TASK run on ordered W0.5Mo0.5STe [R3m], point defect Bi_Mo, 1-in-4 replacement (remark: doubtful: the moment doesn't fit the electron count, so bands are partly filled on this k-mesh) finished: cell spin magnetic moment = 0.558 μ_B, largest local magnetic moment (spin contribution) = 0.100 μ_B
HISS run on InSiTe3 [P-31m], point defect Al_In, 1-in-6 replacement finished: theoretical largest gap near E_F = 1.298 eV, theoretical E_LUMO − E_HOMO = 1.298 eV
SevenNet-l3i5 (machine-learned potential) run on 1T-NbS2 [P-3m1], Se substituting for S, 1 in 18 (remark: doubtful: it includes the strain energy of another functional's geometry) finished: energy of substitution = 0.2 eV
PBEsol+DMFT run on Co3Ag2Cu3 [Cm] finished: largest lasting magnetic moment of any d shell in the paramagnetic regime = 1.605 μ_B, instantaneous d-shell moment (maximum over sites) = 1.829 μ_B
PBEsol+DMFT run on ordered Hf0.75Ti0.25As [P3m1] finished: largest lasting magnetic moment of any d shell in the paramagnetic regime = 0.121 μ_B, instantaneous d-shell moment (maximum over sites) = 1.623 μ_B, ratio of the quasiparticle effective mass to the band mass = 1.082
PET-MAD-S 1.6 (machine-learned potential) run on (100) Pt7Ga2Sn surface [I4/mmm], d_slab = 4.0 Å finished: surface energy σ = 1.6 J/m2
r2SCAN+SOC run on Mg3Cu2Zn2P4 [P-3m1], Al substituting for Zn, 1 in 8 (remark: doubtful: it includes the strain energy of another functional's geometry) finished: energy of substitution = 0.4 eV
r2SCAN run on (001) Ti2Nb3N5 surface [C2/m], d_slab = 19.4 Å finished: surface energy σ = 1.9 J/m2